Calculated properties

crystal & space group & system & functional & remark & result \\
\hline
rhombohedral ordered ScAs0.5Sb0.5 & R-3m & - & r2SCAN meta-GGA & - & DOS within ~0.2 eV of EF 0.151 states/eV per atom; mean Fermi velocity ⟨vF⟩ 6.664 10⁵ m/s \\
monoclinic AuAg2Sn4 & C2/m & - & HSE12s & - & DOS within ~0.2 eV of EF 0.333 states/eV per atom \\
Hg5S2SeTe2 & C2/m & - & r2SCAN meta-GGA & - & DOS within ~0.2 eV of EF 0.380 states/eV per atom \\
tetragonal Ni4PdAl3 & P4/mmm & - & MS-B86bl & - & DOS within ~0.2 eV of EF 0.462 states/eV per atom \\
CsBe4Sb3 & P4/mmm & - & mBEEF & - & DOS within ~0.2 eV of EF 0.045 states/eV per atom \\
rhombohedral ScCuAl4Ge2 & R-3m & +3.6% shear strain between [0001] and [11-20] & HSE06 hybrid DFT & - & DOS within ~0.2 eV of EF 0.152 states/eV per atom; strain-induced change in total energy 4.450 meV per atom; shear stress 2.195 GPa \\
trigonal CaInVF6 & P312 & - & optPBE-vdW & doubtful: the run may have ended in a false, metastable or unconverged electronic or spin state & DOS within ~0.2 eV of EF 0.916 states/eV per atom; DOS spin polarization near EF 100 % \\
rock-salt CeN & - & -1% biaxial strain in the (111) plane & DFT (PBEsol) & - & DOS within ~0.2 eV of EF 1.176 states/eV per atom; mean Fermi velocity ⟨vF⟩ 2.449 10⁵ m/s; strain-induced change in total energy 2.694 meV per atom; average in-plane normal stress (+ tensile, − compressive) -2.631 GPa \\
Ba2SnIn & Cm & - & DFT (PBEsol) & doubtful: it relaxed to a cell whose proportions differ from the given one's by over 8% & DOS within ~0.2 eV of EF 0.766 states/eV per atom; mean Fermi velocity ⟨vF⟩ 3.285 10⁵ m/s \\
Cd4SSe2Te & I-4m2 & - & DFT-LDA & - & DOS within ~0.2 eV of EF 0.354 states/eV per atom \\
MnP-type PdSi & Pnma & - & HSE12s & - & DOS within ~0.2 eV of EF 0.196 states/eV per atom \\
hexagonal Mn5Ru & P-62m & - & r2SCAN meta-GGA & - & DOS within ~0.2 eV of EF 1.211 states/eV per atom \\